First-principles data

DFT (r2SCAN) gives Cs2ScInF6 (cesium scandium indium fluoride) (space group Fm-3m) a formation energy per atom of -3.30 eV per atom. DFT (r2SCAN) predicts that BaSn2O5 (barium tin oxide) (space group I-4m2) has a ρ_calc of 6.80 g cm⁻³, an energy relative to the most stable decomposition products of 47 meV/atom and an E_coh of 5.04 eV per atom.